Calculated properties

## bare Ru(0001), surface Ru atom (bonded to 9 Ru, and to O of the adsorbate; level with the adsorbate-free surface's top heavy atom; one of 2 alike) beside intact adsorbed Si(nPr)(OMe)3, coverage 0.63 per nm²
RPBE ΔSCF on r2SCAN+rVV10 geometries results
remark: its lab check passed, but had no case like this
Ru 3d5/2 BE (vs. EF, one-point calibration to experiment): 279.78 eV
Ru 3d5/2 core-level shift with respect to the substrate line: -0.22 eV